- Ta3CrSe8 (P-6m2), neutral Se vacancy (site 4 of 4), 36-atom cell: r2SCAN+rVV10 (remark: not the ground state) DOS within ~0.4 eV of E_F 0.412 states/eV per atom, spin polarization near the Fermi level 11.04 %, total spin magnetic moment of the cell 11.12 μB, largest local magnetic moment (spin contribution) 2.841 μB
- HfTi7N4 (Imm2), (010) face, 3.5 Å thick layer: HSE06 hybrid DFT DOS within ~0.2 eV of E_F 0.670 states/eV per atom
- VSnPtS6 (Cm), neutral sulfur monovacancy (v_S) (next to 2 Sn and 1 V), pure-element reservoirs, 27-atom supercell: PET-OMat-S (machine-learned potential) (remark: doubtful: it includes the strain energy of another functional's geometry) formation energy 0.85 eV
- VRh2, film, in (100) orientation,, approx. thickness 10 Å, Ni instead of the outermost Rh: r2SCAN meta-GGA theoretical band gap 0.00 eV
- CoPSe (Pca21): MACE-MPA-0 (machine-learned potential) formation energy per atom -0.45 eV per atom
- MgRhSb (F-43m), calcium at the magnesium position (Ca_Mg), on 1 of 8 sublattice sites: r2SCAN meta-GGA substitution energy -0.24 eV
- BaIrRhCu (R3m): BEEF-vdW DOS within ~0.2 eV of E_F 0.846 states/eV per atom, Fermi-surface average of v_F 2.716 10⁵ m/s, spin polarization near the Fermi level -37.58 %, largest local magnetic moment (spin contribution) 0.389 μB
- Cs2Zn2STe2 (C2/m), (110) face, 8.2 Å thick layer: HSE06 hybrid DFT γ_surf 0.16 J m⁻²
- α-PbO2-type SnO2 (Pbcn), (110) face, 11.0 Å thick layer: MACE-MPA-0 (machine-learned potential) γ_surf 1.27 J m⁻²
- MgMn2Cl6 (C2/m), 2D sheet, 1 ML: r2SCAN+rVV10 (remark: not the ground state) energy of cleavage 0.19 J m⁻²
- HfTi5N5 (C2/m), zirconium at the hafnium position (Zr_Hf), on 1 of 4 sublattice sites: r2SCAN+SOC (remark: doubtful: it includes the strain energy of another functional's geometry) substitution energy 0.17 eV
- SrMg2As2 (P-3m1), (11-20) surface, 17.6 Å film: DFT (PBEsol) γ_surf 0.85 J m⁻²
- Li2TeF6 (P-31m): DFT-LDA directional harmonic mean hole mass ⟨1/m_h*⟩⁻¹ 1.395 m0
- Na2LaSbTeS3 (Pm): HSE06 hybrid DFT (remark: doubtful: the cell and its end members may not have kept one structure) E_mix (ref. Na2LaSbTe4 and Na2LaSbS4, both P2/m) 1.387 meV per atom
- YI3 (R-3), 2D sheet, 1 ML: DFT-LDA EA 3.81 eV
- tetragonal YSi2, tantalum at the yttrium position (Ta_Y), on 1 of 10 sublattice sites: PBEsol+SOC DOS within ~0.4 eV of E_F 0.431 states/eV per atom